Compound & Case & Method & Remark & Result \\
\hline
Tl-doped SiGe (F-43m, 3.7×10²⁰ cm⁻³, 1.56% of Si sites substituted) & ordered-alloy model without spin-orbit coupling, periodic arrangement of neutral dopant atoms, undoped bulk r2SCAN cell dimensions & TASK on r2SCAN geometries & not checked against measurements & Fermi level position below the valence band maximum 0.195 eV; ε_c − ε_F 1.168 eV \\
ZnSe:Cu (F-43m, [Cu] = 1.4×10²¹ cm⁻³, 6.25% of the Zn sublattice) & neutral dopants in a periodic supercell, undoped r2SCAN lattice parameters, without SOC & DFT (r2SCAN) & not checked against measurements & Fermi level position below the VBM in a rigid-band model of the undoped host with the same number of holes 0.225 eV; electronic density of states at E_F from the undoped band structure, held rigid with the same number of valence band holes 9.5e+21 per eV per cm³ \\
Mn-doped InAs (F-43m, 5.6×10²⁰ cm⁻³, 3.12% of In sites substituted) & regular array of uncharged dopant atoms, r2SCAN+rVV10-optimized cell of the undoped host, spin-orbit effects omitted & LAK on r2SCAN geometries & not checked against measurements & Fermi level position below the valence band maximum 0.106 eV; ε_c − ε_F 0.717 eV \\
Cd-doped InSb (F-43m, 9.0×10²⁰ cm⁻³, 6.25% of In sites substituted) & regular array of uncharged dopant atoms, r2SCAN+rVV10-optimized cell of the undoped host, spin-orbit effects omitted & LAK on r2SCAN geometries & not checked against measurements & Fermi level position below the VBM in a rigid-band model of the undoped host with the same number of holes 0.305 eV; electronic density of states at E_F from the undoped band structure, held rigid with the same number of valence band holes 4.9e+21 per eV per cm³ \\